First-principles data

Ni2Ge [P63/mmc], at 10 GPa
functional: DFT-r2SCAN
relative volume variation: -4.463 %

PbZnSSe [P4/mmm, no. 123], under 2 GPa pressure
functional: DFT-r2SCAN
relative volume variation: -2.977 %

hexagonal tungstia [P6/mmm, no. 191], under 3 GPa pressure
functional: DFT-PBEsol
relative volume variation: -1.571 %

PbCaSn2O6 [P4/mmm], at 12 GPa
functional: DFT-PBE
relative volume variation: -6.714 %

W2Mo2S3Se5 [P3m1, no. 156], under 6 GPa pressure
functional: PBE+D3(BJ)
relative volume variation: -7.862 %

Mo4S5SeTe2 [P3m1, no. 156], under 4 GPa pressure
functional: PBE+D3(BJ)
relative volume variation: -5.813 %

Ga4Cl7 [R-3m], at 2 GPa
functional: DFT-r2SCAN
relative volume variation: -9.923 %

MgLu2O4 (magnesium lutetium oxide) [I4/mmm, no. 139], under 3 GPa pressure
functional: DFT (LDA)
relative volume variation: -1.556 %

GaP [R-3m], at 8 GPa
functional: DFT (LDA)
relative volume variation: -7.651 %

PbGeP2 [R3m], at 6 GPa
functional: rev-vdW-DF2
relative volume variation: -16.13 %

Na2CuCl3 [P-3m1], at 6 GPa
functional: DFT-PBEsol
relative volume variation: -11.16 %

Cu6SeS5 [P3m1, no. 156], under 4.5 GPa pressure
functional: DFT-PBE
relative volume variation: -5.275 %